{"compound": "Sc3Ga2N5", "space_group": "I-4m2", "system": "on the lattice of In3Ga2N5", "method": "DFT (r2SCAN)", "c33 [GPa]": 199.1, "c44 [GPa]": 71.37, "Poisson's ratio ν_H in the Hill approximation": 0.307, "longitudinal sound velocity v_l (polycrystalline) [km/s]": 7.213, "transverse elastic wave velocity in the polycrystal [km/s]": 3.804, "Debye temperature from elastic constants [K]": 527.3}
{"compound": "PbSi3", "space_group": "P-4m2", "method": "DFT (r2SCAN)", "c33 [GPa]": 115.3, "c44 [GPa]": 54.19, "Poisson's ratio ν_H in the Hill approximation": 0.235, "longitudinal sound velocity v_l (polycrystalline) [km/s]": 5.097, "transverse elastic wave velocity in the polycrystal [km/s]": 2.999, "Debye temperature from elastic constants [K]": 341.6}
{"compound": "RbScSSe", "space_group": "R3m", "method": "hybrid DFT (HSE06)", "c33 [GPa]": 91.31, "c44 [GPa]": 28.21, "Poisson's ratio ν_H in the Hill approximation": 0.241, "longitudinal sound velocity v_l (polycrystalline) [km/s]": 4.713, "transverse elastic wave velocity in the polycrystal [km/s]": 2.752, "Debye temperature from elastic constants [K]": 307.0}
{"compound": "CoB (cobalt monoboride)", "space_group": "I41/amd", "method": "DFT (r2SCAN)", "c33 [GPa]": 588.8, "c44 [GPa]": 175.8, "Poisson's ratio ν_H in the Hill approximation": 0.288, "longitudinal sound velocity v_l (polycrystalline) [km/s]": 8.319, "transverse elastic wave velocity in the polycrystal [km/s]": 4.539, "Debye temperature from elastic constants [K]": 765.2, "experiment": "CoB (Pnma): Debye temperature 696 K (calorimetric, low-temperature specific heat)"}